First-principles data

We ran r²SCAN+U on Pt2CuAg2O6 in C2/m, monoclinic and found that its number of electrons in occupied 2p states per O atom is 4.9 and its occupied O 2p band centre relative to the VBM is -4.30 eV.